First-principles data

formula & system & functional & remark & result \\
\hline
a-In-Zn-O (cation ratio In:Zn = 5:1) & In atom (bonded to 6 O; 3.86 Å from the defect) at an O vacancy (charge +2; the missing O was bonded to 3 In; nearest metals In at 2.2 Å, In at 2.4 Å, In at 2.7 Å, Zn at 2.9 Å and In at 3.4 Å) & r2SCAN meta-GGA & such values missed their lab check, which had only other elements; a learned potential made the glass & quadrupole coupling C_Q of ¹¹⁵In 195 MHz; field-gradient asymmetry η 0.75 \\
a-In-Zn-O (cation ratio In:Zn = 2:1) & In atom (bonded to 6 O; 3.75 Å from the defect) at an O vacancy (charge +2; the missing O was bonded to 4 In; nearest metals In at 2.1 Å, In at 2.3 Å, In at 2.5 Å, In at 2.6 Å and In at 3.3 Å) & r2SCAN meta-GGA & such values missed their lab check, which had only other elements; a learned potential made the glass & quadrupole coupling C_Q of ¹¹⁵In -134 MHz; field-gradient asymmetry η 0.61 \\
In-Ga-Zn oxide (amorphous, 2:1:3 metal atomic ratio) & In atom (bonded to 4 O; 3.44 Å from the defect) at interstitial H (charge -1; as H on metal; nearest metals Zn at 1.9 Å, In at 1.9 Å, Zn at 2.1 Å, Zn at 2.2 Å and In at 3.4 Å) & HSE06 on r2SCAN geometries & such values missed their lab check, which had only other elements; a learned potential made the glass; usually not the lowest form at this charge; includes a lasting rearrangement of the glass & quadrupole coupling C_Q of ¹¹⁵In -303 MHz \\
In-Ga-Zn oxide (amorphous, 4:1:1 metal atomic ratio) & In atom (bonded to 5 O at 2.06 to 2.31 Å) (the higher in coupling of 2 such), defect-free, quenched sample 5 & LAK on r2SCAN geometries & such values missed their lab check, which had only other elements; a learned potential made the glass & quadrupole coupling C_Q of ¹¹⁵In 420 MHz \\
glassy In2O3 & In atom (bonded to 6 O; 2.62 Å from the defect) at interstitial H (charge -1; as H on metal; nearest metals In at 1.7 Å, In at 2.2 Å, In at 2.6 Å, In at 2.8 Å and In at 2.9 Å) & r2SCAN meta-GGA & such values missed their lab check, which had only other elements; a learned potential made the glass; usually not the lowest form at this charge & quadrupole coupling C_Q of ¹¹⁵In -200 MHz; field-gradient asymmetry η 0.20 \\
In-Ga-Zn oxide (amorphous, 3:1:2 metal atomic ratio) & In atom (with a share of the trapped electrons; neighbours O at 2.16, 2.21, 2.25 and 2.43 Å; nearest metal Ga at 2.73 Å; 2.66 Å from the defect) at interstitial H (charge -1; as a hydroxyl; nearest metals Ga at 2.6 Å, In at 2.7 Å, In at 2.7 Å, Zn at 2.8 Å and Zn at 2.8 Å) & HSE06 on r2SCAN geometries & such values missed their lab check, which had only other elements; a learned potential made the glass; metals trap two of the electrons, and in HSE06 such forms are almost never as stable as charge +1; includes a lasting rearrangement of the glass & quadrupole coupling C_Q of ¹¹⁵In -240 MHz; field-gradient asymmetry η 0.59 \\
a-In-Ga-O (cation ratio In:Ga = 1:5) & In atom (bonded to 6 O; 3.42 Å from the defect) (the higher in coupling of 2 such) at interstitial H (charge -1; as H on metal; nearest metals Ga at 1.6 Å, Ga at 2.9 Å, In at 3.4 Å, In at 3.4 Å and Ga at 3.5 Å) & r2SCAN meta-GGA & such values missed their lab check, which had only other elements; a learned potential made the glass; usually not the lowest form at this charge; the sign means little, as η is near 1 & quadrupole coupling C_Q of ¹¹⁵In -156 MHz; field-gradient asymmetry η 0.99 \\
In-Ga-Zn oxide (amorphous, 3:2:1 metal atomic ratio) & In atom (bonded to 5 O; 3.64 Å from the defect) at an O vacancy (charge +2; the missing O was bonded to 1 In, 1 Ga and 1 Zn; nearest metals Ga at 2.1 Å, Zn at 2.1 Å, In at 2.2 Å, Ga at 3.1 Å and Ga at 3.3 Å) & LAK on r2SCAN geometries & such values missed their lab check, which had only other elements; a learned potential made the glass & quadrupole coupling C_Q of ¹¹⁵In -213 MHz \\
amorphous In-Zn oxide (In:Zn = 1:2) & In atom (bonded to 6 O at 2.08 to 2.33 Å), defect-free, quenched sample 7 & r2SCAN with semicore states & such values missed their lab check, which had only other elements; a learned potential made the glass & quadrupole coupling C_Q of ¹¹⁵In 289 MHz \\
In-Ga-Zn oxide (amorphous, 3:1:1 metal atomic ratio) & In atom (with a share of the trapped electrons; neighbours O at 2.16, 2.17 and 2.22 Å; nearest metal In at 3.04 Å; 2.89 Å from the defect) at interstitial H (charge -1; as a hydroxyl; nearest metals Ga at 2.4 Å, Zn at 2.5 Å, In at 2.6 Å, In at 2.8 Å and In at 2.9 Å) & r2SCAN meta-GGA & such values missed their lab check, which had only other elements; a learned potential made the glass; it may ionize in a larger cell; metals trap two of the electrons, and in HSE06 such forms are almost never as stable as charge +1; includes a lasting rearrangement of the glass & quadrupole coupling C_Q of ¹¹⁵In -153 MHz; field-gradient asymmetry η 0.85 \\
In-Ga-Zn oxide (amorphous, 5:1:6 metal atomic ratio) & In atom (bonded to 5 O at 2.10 to 2.29 Å), defect-free, quenched sample 6 & r2SCAN with semicore states & such values missed their lab check, which had only other elements; a learned potential made the glass & quadrupole coupling C_Q of ¹¹⁵In -258 MHz \\
amorphous In-Ga oxide (In:Ga = 3:1) & In atom (bonded to 6 O at 2.08 to 2.31 Å), defect-free, quenched sample 5 & r2SCAN with semicore states & such values missed their lab check, which had only other elements; a learned potential made the glass & quadrupole coupling C_Q of ¹¹⁵In -131 MHz \\